First-principles data

Crystal  Space group  System  Method  Remark  Result
TiTaMo2  P4/mmm  Zr substituting for Ta, 1 in 8  DFT (r2SCAN)  -  cell length a 4.520 Å; cell parameter along the c axis 3.192 Å; mean distance between the dopant and its 8 nearest neighbours 2.803 Å; ΔV_atom/V_atom 0.677 %
ordered GaP₀.₅As₀.₂₅Sb₀.₂₅  Cm, no. 8  -  DFT (r2SCAN)  -  cell length a 6.925 Å; unit cell dimension b 3.999 Å; cell parameter along the c axis 13.24 Å; mass density 4.870 g/cm³; mean NN distance 2.415 Å; average distance from As to its 4 nearest neighbors 2.458 Å
RhIn₆  P4/mmm, no. 123  -  DFT (r2SCAN)  doubtful: the k-mesh, or the interpolation on it, may be too coarse  cell length a 4.576 Å; cell parameter along the c axis 8.014 Å
Ti₃Fe₂Al  P4/mmm, no. 123  -  DFT (r2SCAN)  -  cell length a 2.936 Å; cell parameter along the c axis 9.597 Å; mass density 5.664 g/cm³; mean NN distance 2.584 Å; average distance from Al to its 12 nearest neighbors 2.837 Å